Q: What does r2SCAN give for Pd8GeBi2 (Immm)?
A: The mean atoms-in-molecules (AIM) basin volume for Pd is 17.2 Å³, the mean atoms-in-molecules (AIM) basin volume for Ge is 12.5 Å³ and the mean atoms-in-molecules (AIM) basin volume for Bi is 19.5 Å³.

Task: estimate the r2SCAN result for Hf2MnRu (P4/mmm).
Answer: formation energy -0.4 eV atom⁻¹

Task: estimate the r2SCAN result for Co21Sn2B6 (Fm-3m).
Answer: zz component of the Sn electric-field-gradient tensor in its principal axis system 0.00 ×10²¹ V/m², zz component of the B electric-field-gradient tensor in its principal axis system 0.36 ×10²¹ V/m², B-site field-gradient asymmetry parameter 0.00, magnitude of the B quadrupole coupling constant 0.353 MHz and maximum boron nuclear quadrupole resonance (NQR) frequency 0.176 MHz

Task: estimate the r2SCAN result for Li2SmSbS4 (P2/m).
Answer: V/N 21 Å^3/atom

Task: estimate the r2SCAN result for Ca5Al9 (R-3m).
Answer: V/N 23 Å^3/atom

Task: estimate the HSE06 result for C16H12N2O3 (P-1).
Answer: computed direct gap E_g^dir 3.22 eV and computed E_g^SOC 3.16 eV

Q: What does r2SCAN give for TiCu6Al6 (Immm)?
A: The bulk modulus is 135 GPa.

Task: estimate the r2SCAN+U+rVV10 result for Rb2CuHgBr6 (P21/c).
Answer: largest spin magnetic moment in an atom-centered sphere 0.43 Bohr magnetons and E(best non-AM order) − E(best AM order) -9.5 meV per magnetic atom

Q: What does r2SCAN+rVV10 give for MnRhBi3 (Cmmm)?
A: The mean atoms-in-molecules (AIM) basin volume for Mn is 14.0 Å³, the mean atoms-in-molecules (AIM) basin volume for Rh is 19.0 Å³ and the mean atoms-in-molecules (AIM) basin volume for Bi is 30.7 Å³.

Q: What does r2SCAN+rVV10 give for CsTbZnSe3 (Cmcm)?
A: The electron effective mass along [100] is 0.26 m_e, the electron effective mass along [001] is 1.3 m_e and the electron effective mass m_e* along the b direction is 2.2 m_e.

Q: What does r2SCAN give for Ir2CoSi (Cmcm)?
A: The g(E_F) is 0.52 per eV per atom.

Q: What does r2SCAN give for Gd3Sc5O12 (Ia-3d)?
A: The formation energy is -3.7 eV atom⁻¹.

Task: estimate the r2SCAN result for K2Zn3F8 (C2/m).
Answer: electron effective mass m* 0.57 m_e

Task: estimate the r2SCAN result for Ag2Au5Sb (Cmmm).
Answer: computed energy gap 0.0 eV

Task: estimate the r2SCAN+U result for RbLi2CeBr6 (R-3).
Answer: V/N 36 Å^3/atom

Task: estimate the HSE06 result for Au4GaSn2Sb (P2/m).
Answer: computed energy gap 0.0 eV